First-principles data

r2SCAN+rVV10 gives Sr3Sn2Se5 (C2/m) a ρ of 5.09 g/cm^3, an energy above the convex hull of competing phases of 40 meV atom⁻¹ and a cohesive energy of 4.21 eV atom⁻¹.
r2SCAN meta-GGA predicts that Ta (P2/m) has a ρ of 16.57 g/cm^3, an energy above the convex hull of competing phases of 48 meV atom⁻¹, a cohesive energy of 7.92 eV atom⁻¹ and a DOS at E$_F$ of 1.24 per eV per atom. As measured, Ta (Im-3m) has a cohesive energy of 186.9 kcal/mol. As measured, Ta (bcc, Im-3m) has a density of 16.65 g/cm³.
DFT (PBEsol) gives WPtAg (P4/nmm) a ρ of 17.18 g/cm^3, an energy above the convex hull of competing phases of 54 meV atom⁻¹ and a DOS at E$_F$ of 0.39 per eV per atom.
r2SCAN meta-GGA gives Zn8Be24PdTe31 (R3m) a ρ of 5.24 g/cm^3, an energy above the convex hull of competing phases of 57 meV atom⁻¹ and a cohesive energy of 3.21 eV atom⁻¹.
r2SCAN+U+rVV10 predicts that MgMo3F20 (C2/m) has a ρ of 3.51 g/cm^3 and an energy above the convex hull of competing phases of 47 meV atom⁻¹.
DFT (PBEsol) gives BiPd$_2$RhTe$_2$ (Pnma) a ρ of 10.33 g/cm^3, an energy above the convex hull of competing phases of 55 meV atom⁻¹ and a DOS at E$_F$ of 0.60 per eV per atom.
r2SCAN meta-GGA gives Rb(As4O6)(BF4) (F-43m) a ρ of 3.35 g/cm^3, an energy above the convex hull of competing phases of 80 meV atom⁻¹ and a cohesive energy of 4.37 eV atom⁻¹.
r2SCAN meta-GGA gives Nd$_2$WO$_6$ (I4$_1$/acd) a ρ of 7.33 g/cm^3 and an energy above the convex hull of competing phases of 24 meV atom⁻¹. As measured, Nd2WO6 (monoclinic, scheelite-related, C2/c) has a density of 7.55 g/cm³ (single crystal, X-ray density, X-ray diffraction).
r2SCAN meta-GGA predicts that V$_2$O$_5$ (P-4m2) has a ρ of 3.43 g/cm^3, an energy above the convex hull of competing phases of 14 meV atom⁻¹ and a cohesive energy of 5.83 eV atom⁻¹. Experiment gives V2O5 (Pmmn) a density of 3.36 g/cm³ (293 K) and a cohesive energy of 5.6292 eV per atom (0 K).
r2SCAN meta-GGA predicts that RbBa$_4$O$_4$ (P4/nmm) has a ρ of 4.85 g/cm^3, an energy above the convex hull of competing phases of 67 meV atom⁻¹ and a cohesive energy of 4.64 eV atom⁻¹.
r2SCAN+rVV10 predicts that BaHfS3 (Pnma) has a ρ of 5.62 g/cm^3, an energy above the convex hull of competing phases of -27 meV atom⁻¹ and a cohesive energy of 5.79 eV atom⁻¹.
r2SCAN meta-GGA predicts that Sc7Ti3B12N3Cl (P3m1) has a ρ of 4.11 g/cm^3, an energy above the convex hull of competing phases of 43 meV atom⁻¹, a cohesive energy of 6.38 eV atom⁻¹ and a DOS at E$_F$ of 0.26 per eV per atom.